First-principles data

[r2SCAN+rVV10] cubic BaHg (Pm-3m, cubic): elastic shear modulus = 16 GPa, elastic modulus = 41 GPa
[r2SCAN+U] orthorhombic BaCuO₂ (Cmcm, orthorhombic): elastic shear modulus = 36 GPa, elastic modulus = 95 GPa
[r²SCAN] cubic Ca₆HfO₈ (Fm-3m, cubic): elastic shear modulus = 74 GPa, elastic modulus = 181 GPa
[r²SCAN] orthorhombic MnFe₈Rh₃ (Pmmm, orthorhombic): elastic shear modulus = 81 GPa, elastic modulus = 213 GPa
[r²SCAN] Li3AuZnAlAs3 (C2221): elastic shear modulus = 43 GPa, elastic modulus = 106 GPa
[r²SCAN] monoclinic Cu₂Ga₂SeS₃ (C2, monoclinic): elastic shear modulus = 37 GPa, elastic modulus = 97 GPa
[r²SCAN] monoclinic Y₃CO (C2/m, monoclinic): elastic shear modulus = 61 GPa, elastic modulus = 151 GPa
[r2SCAN+U] monoclinic RbTlVO₃ (P2₁/m, monoclinic): elastic shear modulus = 9 GPa, elastic modulus = 26 GPa
[r²SCAN] orthorhombic SrCaMgPd₂ (Pnma, orthorhombic): elastic shear modulus = 20 GPa, elastic modulus = 54 GPa
[r2SCAN+rVV10] orthorhombic ZrSn₂Se₄ (Pbam, orthorhombic): elastic shear modulus = 12 GPa, elastic modulus = 30 GPa
[r²SCAN] CaIrP (P213): elastic shear modulus = 30 GPa, elastic modulus = 82 GPa
[r2SCAN+rVV10] tetragonal LiNiGa₂ (P4/mmm, tetragonal): elastic shear modulus = 42 GPa, elastic modulus = 109 GPa
[r²SCAN] cubic Al₇Si (Fm-3m, cubic): elastic shear modulus = 32 GPa, elastic modulus = 85 GPa
[r²SCAN] MgSiAs2 (P-42c): elastic shear modulus = 31 GPa, elastic modulus = 81 GPa
[r²SCAN] orthorhombic SrB₄O₇ (Pmn2₁, orthorhombic): elastic shear modulus = 131 GPa, elastic modulus = 310 GPa
[r²SCAN] monoclinic CoIrSb₆ (C2/m, monoclinic): elastic shear modulus = 66 GPa, elastic modulus = 163 GPa
[r²SCAN] cubic BaPtGe (P2₁3, cubic): elastic shear modulus = 25 GPa, elastic modulus = 67 GPa
[r²SCAN] Ge31Si (P-42m): elastic shear modulus = 56 GPa, elastic modulus = 133 GPa
[r²SCAN] trigonal W₄ReN₃ (P3m1, trigonal): elastic shear modulus = 203 GPa, elastic modulus = 519 GPa
[r2SCAN+rVV10] orthorhombic AcTe₃ (Cmcm, orthorhombic): elastic shear modulus = 23 GPa, elastic modulus = 57 GPa
[r²SCAN] orthorhombic La₄LuBiV₆O₂₄ (F222, orthorhombic): elastic shear modulus = 38 GPa, elastic modulus = 104 GPa
[r²SCAN] triclinic Cu₂Te₂Se (P-1, triclinic): elastic shear modulus = 17 GPa, elastic modulus = 44 GPa
[r²SCAN] rhombohedral Ti₃B₄C (R-3m, rhombohedral): elastic shear modulus = 248 GPa, elastic modulus = 563 GPa
[r²SCAN] LaSnBi (Cmcm): elastic shear modulus = 33 GPa, elastic modulus = 83 GPa